DFT results

Calculations on a pair of substitutional tungsten (replacing ruthenium) and interstitial nitrogen atoms in Ru in P6_3/mmc (96-site supercell, 3.63 Å apart, sharing 2 host neighbours, N beside 6 Ru) with r2SCAN meta-GGA yield a change in relaxation volume upon pair formation of -0.1 Å3, a largest displacement among the host lattice atoms of 0.14 Å, a Bader charge on W of 0.88 e, a closest W-Ru contact of 2.64 Å, an off-centre shift of tungsten relative to its lattice site of 0.02 Å and a Bader charge on N of -1.09 e.
With r2SCAN meta-GGA, we obtain for the F-O complex (off-center substitutional F at the Ru site, interstitial O) in ruthenium monoaluminide in Pm-3m (CsCl type structure, 108-site supercell, 2.90 Å apart, sharing no host neighbours, F beside 2 Al, O beside 2 Al) a change in relaxation volume upon pair formation of -1.3 Å3, a largest displacement among the host lattice atoms of 0.29 Å, a Bader charge on F of -0.92 e, a closest F-Al contact of 1.99 Å, an off-centre shift of fluorine relative to its lattice site of 0.88 Å and a Bader charge on O of -1.43 e.
With r2SCAN meta-GGA, we obtain for a pair of substitutional cobalt (replacing copper) and interstitial nitrogen atoms in Cu in Fm-3m (108-site supercell, 1.79 Å apart, sharing 4 host neighbours, N beside 5 Cu) a change in relaxation volume upon pair formation of -1.2 Å3, a largest displacement among the host lattice atoms of 0.14 Å, a Bader charge on Co of 0.33 e, a closest Co-Cu contact of 2.49 Å, an off-centre shift of cobalt relative to its lattice site of 0.09 Å and a Bader charge on N of -1.18 e.
Calculations on a pair of substitutional chlorine (replacing molybdenum) and interstitial nitrogen atoms in Mo in Im-3m (108-site supercell, 3.79 Å apart, sharing no host neighbours, N beside 6 Mo) with r2SCAN meta-GGA yield a change in relaxation volume upon pair formation of 0.1 Å3, a largest displacement among the host lattice atoms of 0.38 Å, a Bader charge on Cl of -0.79 e, a closest Cl-Mo contact of 2.50 Å, an off-centre shift of chlorine relative to its lattice site of 0.42 Å and a Bader charge on N of -1.52 e.